{"formula": "Ir1 Pd1 Y2", "sg": "#123", "xc": "r²SCAN", "nearest neighbours (Y–Ir) [Å]": 2.96, "nearest neighbours (Y–Pd) [Å]": 3.04}